Calculated properties

r²SCAN run on N on O's site with added H near the interface of amorphous Al2O3 on bixbyite In2O3(001), 2.5 Å into the bixbyite In2O3 from interface 1 (remark: one site in one model; shallow levels aren't counted; the passivant doesn't stay bonded at the defect; includes a wider rearrangement of the stack; a more oxidized form may be more stable; its depth differs with its charge) finished: lowest-energy charge state when the Fermi level lies at the valence band edge of bixbyite In2O3 = 6 e